Simulation summary

compound	space group	case	functional	remark	substitution energy E_sub [eV]
Sr2CaNi7B2	C2/m	Cu replacing Ni (6-fold site), on 1 of 21 sublattice sites	SevenNet-l3i5 (machine-learned potential)	-	0.00
MgZrCo4	F-43m	Sn replacing Mg, on 1 of 4 sublattice sites	r2SCAN	-	-0.11
MgAl2O4	Cmcm	Se replacing O (next to 2 Al and 2 Mg), on 1 of 40 sublattice sites	MACE-MPA-0 (machine-learned potential)	-	7.87
ordered Cd0.4Hg0.6S0.6Se0.4	Imm2	Sb replacing Se (site 2 of 2), on 1 of 6 sublattice sites	r2SCAN	-	1.97
SrGe3	I4/mmm	Ga substituting for Ge (site 2 of 2), 1 in 24	vdW-DF3-opt1	doubtful: it includes the strain energy of another functional's geometry	-0.06
La3Rh2Ag2Ge4	Immm	Pt replacing Ag, on 1 of 6 sublattice sites	HSE06	-	-1.89
Ti3Pd	Pm-3n	Cd substituting for Pd, 1 in 8	PBEsol	-	1.36
Cd4AsSe2I	I-42m	Sb replacing Se, on 1 of 8 sublattice sites	r2SCAN+D3(BJ)-ATM	-	2.23
Sc3HfAl8	R3m	Y replacing Sc (next to 12 Al, 1 Hf and 3 Sc), on 1 of 12 sublattice sites	r2SCAN	-	-0.02
Ni3ZnO7	R-3	S replacing O (next to 3 Ni), on 1 of 28 sublattice sites	r2SCAN	-	1.41
Nb3Au2	I4/mmm	Co substituting for Au, 1 in 10	SevenNet-l3i5 (machine-learned potential)	-	0.51
Sr2Au5Al5	Pmmm	Ga replacing Al (next to 3 Al and 5 Au), on 1 of 10 sublattice sites	PET-OMat-S (machine-learned potential)	-	0.23